Crystal, Case, Functional, Highest harmonic vibrational frequency of the guest (sheet fixed) [cm-1], "Harmonic vib. freq. of the guest (2nd highest, frozen host) [cm-1]", Harmonic frequency of the adsorbate's 3rd highest mode (substrate held fixed) [cm-1], "ω_harm of the guest (frozen membrane, 4th highest mode) [cm-1]", "ω_harm of the guest (frozen membrane, 5th highest mode) [cm-1]", Imaginary frequency along the path in the rigid-sheet approximation [cm-1]
"lone H2O molecule on free-standing monolayer h-BN with a 13-atom three-ring hole centred on one B, each of its 9 rim atoms carrying one H", at the saddle point for passage through the sheet, r²SCAN+rVV10, 3896, 3790, 1606, 259, 185, 127